Simulation summary

Q: What does r2SCAN give for Fe₂RuGe (iron ruthenium germanide) (Pmmm)?
A: The resistivity times mean free path along worst axis is 98.8 ×10⁻¹⁶ Ω m².

Task: estimate the r²SCAN+rVV10 result for C₂₂H₃₀N₂O₁₂ (P1̄).
Answer: electron effective mass 6.00 electron masses

Task: estimate the r²SCAN+rVV10 result for BaPb2As2 (R-3m).
Answer: field gradient Vzz (Ba) -1.80 ×10²¹ V/m², field gradient's asymmetry (Ba) 0.00, quadrupole coupling size (Ba) 10.3 MHz, highest NQR line (Ba) 5.13 MHz, field gradient Vzz (Pb) -9.52 ×10²¹ V/m² and field gradient's asymmetry (Pb) 0.00

Task: estimate the HSE06 result for InAsO4·H2O (P-1).
Answer: calculated least direct gap 4.45 eV and calculated band gap with spin-orbit coupling 4.36 eV

Task: estimate the r2SCAN result for Nb₃GaN (niobium gallium nitride) (Cmcm).
Answer: colour CIELAB (L*) 80, colour CIELAB (a*) -1, colour CIELAB (b*) 2 and colour CIELAB (C*) 2

Task: estimate the r2SCAN result for La₃Ag₃In₈ intermetallic (Immm).
Answer: width of hyperbolic range 0.00 eV and mean interband ε2 from 800 to 2500 nm 45

Task: estimate the r²SCAN+rVV10 result for KFr₂SbI₆ (Fm3̄m).
Answer: electron effective mass 0.44 electron masses

Task: estimate the r2SCAN result for SrAu₂Ga intermetallic (Pnma).
Answer: mean Bader charge (Sr) 1.43 e, mean Bader charge (Au) -0.88 e and mean Bader charge (Ga) 0.33 e

Task: estimate the r2SCAN result for YMgAl₃ intermetallic (Cmcm).
Answer: formation energy -0.3 eV per atom

Q: What does r²SCAN+rVV10 give for Ba₆Sb₂I₃Cl (C2/m)?
A: The states at the Fermi level per eV per atom of its element (Ba 5d) is 0.68, the states at the Fermi level per eV per atom of its element (Sb 5s) is 0.002, the states at the Fermi level per eV per atom of its element (Sb 5p) is 0.068, the states at the Fermi level per eV per atom of its element (I 5p) is 0.031 and the states at the Fermi level per eV per atom of its element (Cl 3p) is 0.023.

Task: estimate the r2SCAN result for tetragonal LaOCl (P4/nmm).
Answer: bulk over shear modulus 2.04, longitudinal sound speed 4.85 km/s, transverse sound speed 2.64 km/s, mean sound speed 2.95 km/s, Debye temperature 325 K and minimum lattice thermal conductivity 0.77 W/(m K)

Task: estimate the r²SCAN+rVV10 result for α-molybdic anhydride (Pnma).
Answer: mean Bader charge (Mo) 2.81 e and mean Bader charge (O) -0.94 e

Task: estimate the r2SCAN result for AgV₄S₈ (silver vanadium sulfide) (F4̄3m).
Answer: permittivity at 633 nm (ε1) 3.5 and permittivity at 633 nm (ε2) 11

Task: estimate the r2SCAN result for sodium gadolinium double tungstate (I4̄).
Answer: volume 13 Å³ per atom

Q: What does r2SCAN give for La₂ScAg₃ intermetallic (P4/mmm)?
A: The mean Bader charge (La) is 1.23 e, the mean Bader charge (Sc) is 1.54 e and the mean Bader charge (Ag) is -1.33 e.

Task: estimate the r2SCAN result for Hf4Ga3Al (Pmm2).
Answer: states at Fermi level with spin-orbit coupling 0.49 per eV per atom

Task: estimate the r²SCAN+U+rVV10 result for FeIn₂Cl₈ (iron indium chloride) (C2/m).
Answer: energy above hull 109 meV/atom and density 2.96 g/cm³

Q: What does r2SCAN give for KFeCrS₃ (potassium iron chromium sulfide) (P2₁/m)?
A: The nearest neighbours (Fe–S) is 2.24 Å, the nearest neighbours (Cr–S) is 2.38 Å and the nearest neighbours (K–S) is 3.14 Å.

Task: estimate the r2SCAN result for RhIrCu intermetallic (P4/nmm).
Answer: reflectance (450 nm) 71 %, reflectance (550 nm) 75 %, reflectance (633 nm) 76 % and reflectance (650 nm) 76 %

Q: What does r2SCAN give for CoNiPd₄ intermetallic (Cmmm)?
A: The log moment slope with log volume is 0.07 and the hydrostatic bulk modulus is 180 GPa.

Q: What does r²SCAN+rVV10 give for BaGeP₂ (C2/c)?
A: The elastic constant (C44) is 27.1 GPa, the elastic constant (C55) is 27.1 GPa, the elastic constant (C66) is 42.7 GPa, the elastic constant (C15) is 0.2 GPa, the elastic constant (C25) is 0.6 GPa and the elastic constant (C35) is 0.6 GPa.

Task: estimate the HSE06 result for CrUF₆ (chromium uranium fluoride) (C2/m).
Answer: sizes of the largest moments within atomic spheres (Cr) 3.14 μB and sizes of the largest moments within atomic spheres (U) 1.68 μB

Q: What does r2SCAN give for NaCdAsO4 (Pnma)?
A: The bulk over shear modulus is 2.40, the longitudinal sound speed is 5.13 km/s, the transverse sound speed is 2.65 km/s, the mean sound speed is 2.97 km/s, the Debye temperature is 370 K and the minimum lattice thermal conductivity is 1.0 W/(m K).

Q: What does r2SCAN give for strontium tin oxide (P4/mbm)?
A: The elastic constant (C11) is 265 GPa, the elastic constant (C12) is 97.2 GPa, the elastic constant (C13) is 108 GPa, the elastic constant (C33) is 310 GPa, the elastic constant (C44) is 98.2 GPa and the elastic constant (C66) is 101 GPa.